First-principles data

Crystal  Symmetry  Case  Functional  Remark  Result
Mg1 Rh2 W1  P4/mmm  -  HSE  doubtful: it includes the strain energy of another functional's geometry  E_form -0.4 eV/atom
Ge2 Pt7 Zr1  I4/mmm  -  GGA-PBEsol  -  lowest zone-center optical phonon frequency (negative if imaginary) 61.61 1/cm
Ag4 Sc1 Y1  Cmmm  neutral scandium on the silver site (next to 5 Ag, 3 Sc and 2 Y), 36-atom cell  GGA-PBEsol  -  electronic density of states near the Fermi level (within about 0.4 eV) 0.548 states/eV per atom
Nb8 Ta1 Ti2  C2/m  (110) surface, 8.6 Å film  r2SCAN+D3(BJ)-ATM  -  E_surf 2.7 J/m^2
B6 Cr1 V2  P6/mmm  niobium replacing vanadium, 1 in 12  SevenNet-l3i5 (machine-learned potential)  -  energy of substitution 0.5 eV
1T-silicon ditelluride  P-3m1  -  r2SCAN+D3(BJ)-ATM  doubtful  electronic density of states near the Fermi level (within about 0.4 eV) 0.347 states/eV per atom
Nb3 Pt2 Ti4  -  thin (10-10)-oriented layer, about 8 Å thick (on the ordered crystal's own axes)  rev-vdW-DF2  -  WF 4.1 eV
Cu4 Ga1 Pt1  P-3m1  -  SevenNet-l3i5 (machine-learned potential)  without LO-TO splitting  top zone-centre optical mode 232 1/cm
Mg4RhAu2Ag  R-3m  Ca substituting for Mg (next to 3 Ag, 4 Au, 6 Mg and 1 Rh), 1 in 16  rev-vdW-DF2  -  electronic density of states near the Fermi level (within about 0.4 eV) 0.344 states/eV per atom
Co1 Si1 Y1  P4/nmm  (100) surface, 9.8 Å film  BEEF-vdW  -  electronic density of states near the Fermi level (within about 0.2 eV) 0.623 states/eV per atom
Cs1 I4 Rb1 Tl2  P2/m  indium replacing thallium (site 1 of 2), 1 in 8  HSE  -  computed max. energy gap near EF 3.523 eV; computed highest occupied to lowest unoccupied eigenvalue gap 3.523 eV
Pd5S2  C2/c  (001) surface, 8.0 Å film  r²SCAN  -  nearest-neighbor distance averaged over all atoms 2.283 Å; film thickness t from the outermost nuclear positions 7.538 Å; shortest interatomic contact 2.207 Å
Nb1 Ta4 Ti2  P-1  (010) surface, 12.2 Å film  HSE12s  -  electronic density of states near the Fermi level (within about 0.2 eV) 1.018 states/eV per atom
Mo1 Ta3 W12  C2/m  zirconium replacing tungsten (site 5 of 6), 1 in 36  r²SCAN  -  unit cell dimension a 7.809 Å; b 4.512 Å; unit-cell edge length c 15.01 Å; doped-site bond distance d_avg, averaged over the 8 nearest neighbours 2.817 Å; change in average atomic volume 0.565 %
RbK2TeH  P4/mmm  Se substituting for Te, 1 in 8  r2SCAN+D3(BJ)  -  computed max. energy gap near EF 3.221 eV; computed highest occupied to lowest unoccupied eigenvalue gap 3.221 eV
chalcopyrite ZnGeAs2  I-42d  Ti substituting for Zn, 1 in 8  r²SCAN  -  unit cell dimension a 5.704 Å; unit-cell edge length c 11.21 Å; doped-site bond distance d_avg, averaged over the 4 nearest neighbours 2.519 Å; change in average atomic volume 1.225 %
M-type lutetium tantalate  C2/c  bismuth replacing lutetium, 1 in 4  BEEF-vdW  -  energy of substitution 6.2 eV
Al2 Mo5 Ti1  P-4m2  germanium replacing aluminum, 1 in 8  SevenNet-0 (machine-learned potential)  -  energy of substitution -0.3 eV
Cu2 Sb2 Se5  C2/m  ultrathin sheet, 2 layers  vdW-DF2  -  electronic density of states near the Fermi level (within about 0.2 eV) 0.682 states/eV per atom
La2 Pd1 Si3  P6/mmm  neutral palladium monovacancy, 24-atom cell, from the pure elements  r²SCAN  -  energy of formation 2.4 eV
Ag9 Al1 Zn2  P4/mmm  neutral silver on the zinc site, 24-atom cell  HSE  -  electronic density of states near the Fermi level (within about 0.4 eV) 0.240 states/eV per atom
La3 O3 Se1  R-3  neutral native lanthanum interstitial, 28-atom cell  r²SCAN  doubtful: the moment doesn't fit the electron count, so bands are partly filled on this k-mesh  total spin moment per cell 0.875 μ_B; largest on-site spin moment 0.128 μ_B
Al2 Cu3 Ti1  P63/mmc  (10-10) surface, 3.5 Å film  r²SCAN  -  nearest-neighbor distance averaged over all atoms 2.445 Å; film thickness t from the outermost nuclear positions 2.584 Å; shortest interatomic contact 2.372 Å
Be2 Cd1 Se3  Cc  -  GGA-PBEsol  -  volume per atom 20 A^3/atom